Calculated properties

- WSi2(110)/La2O2Te(103) interface, fit 3: r2SCAN+rVV10 with HSE06 band edges (remark: this method failed a lab check: a barrier's change between two metals on one substrate) φ_Bn 1.21 eV, φ_Bp 1.41 eV
- film of Ca on InGaP2(110): r2SCAN with HSE06 band edges (remark: this method failed a lab check: a barrier's change between two contacts on one III–V crystal; this method failed a lab check: a barrier's change between two nitrides or other such compounds on Si or Ge) φ_Bn 0.785 eV, φ_Bp 0.948 eV
- Rh(100)/PdS2(001) interface: r2SCAN+rVV10 with HSE06 band edges (remark: this method failed a lab check: a barrier's change between two metals on one substrate) φ_Bn 0.345 eV, φ_Bp 0.560 eV
- Im-3m W(110) on Fm-3m CaSe(100), fit 2: r2SCAN+rVV10 with HSE06 band edges (remark: this method failed a lab check: a barrier's change between two metals on one substrate) φ_Bn 0.368 eV, φ_Bp 2.48 eV
- Ti2AlC(0001)/orthorhombic BaTiO3(100) interface: r2SCAN+rVV10 with HSE06 band edges (remark: this method failed a lab check: a barrier's change between two metals on one substrate) φ_Bn 0.158 eV, φ_Bp 3.36 eV
- Pnma PtGe(001) on P31c Si3N4(10-10): r2SCAN+rVV10 with HSE06 band edges (remark: this method failed a lab check: a barrier's change between two metals on one substrate) φ_Bn 4.15 eV, φ_Bp 1.99 eV
- Sn(100)/ScAl3N4(010) [wurtzite (11-20)] interface: r2SCAN+rVV10 with HSE06 band edges (remark: this method failed a lab check: a barrier's change between two metals on one substrate) φ_Bn 2.16 eV, φ_Bp 2.88 eV
- TiAlN2(110) [rock salt (100)]/BeO(10-10) interface: r2SCAN+rVV10 with HSE06 band edges (remark: this method failed a lab check: a barrier's change between two metals on one substrate) φ_Bn 3.92 eV, φ_Bp 5.68 eV
- Ag(111)/CeO2(111) interface: r2SCAN+rVV10 with HSE06 band edges (remark: this method failed a lab check: a barrier's change between two metals on one substrate) φ_Bn 0.717 eV, φ_Bp 2.76 eV
- PtSi(100)/CuBSe2(110) interface: r2SCAN+rVV10 with HSE06 band edges (remark: this method failed a lab check: a barrier's change between two metals on one substrate) φ_Bn 1.70 eV, φ_Bp 0.644 eV
- Pd(100)/BaO(100) interface: r2SCAN+rVV10 with HSE06 band edges (remark: this method failed a lab check: a barrier's change between two metals on one substrate) φ_Bn 1.26 eV, φ_Bp 1.96 eV
- P-3m1 Co2AlSi2(0001) on P63mc CdSe(11-20): r2SCAN+rVV10 with HSE06 band edges (remark: this method failed a lab check: a barrier's change between two metals on one substrate) φ_Bn -0.216 eV, φ_Bp 1.67 eV
- Ta2N(10-10)/BaS(100) interface: r2SCAN+rVV10 with HSE06 band edges (remark: this method failed a lab check: a barrier's change between two metals on one substrate) φ_Bn 0.106 eV, φ_Bp 2.96 eV
- Co(0001) on a Na2O(111) substrate: r2SCAN+rVV10 with HSE06 band edges φ_Bn 2.49 eV
- Ni(111) on a MgTiO3(0001) substrate: r2SCAN+rVV10 with HSE06 band edges φ_Bn 2.11 eV
- Mo2C(010)/ZnV2O6(001) interface: r2SCAN+rVV10 with HSE06 band edges (remark: this method failed a lab check: a barrier's change between two metals on one substrate) φ_Bn 0.807 eV, φ_Bp 2.78 eV